First-principles data

[DFT-HSE06] nitrided SiO2 on the polar faces of 4H-SiC, C atom (bonded to 1 O at 1.43 Å and 3 Si at 1.91 to 1.95 Å; 3.1 Å from the defect's centre; 0.8 Å into the 4H-SiC from the interface at the C face (000-1) of 4H-SiC) at interstitial H (charge +1; 0.1 Å into the amorphous SiO2 from the interface at the C face (000-1) of 4H-SiC) in a stack (remark: one small model of the interface): IAO partial charge on C in the ground state = -0.55 e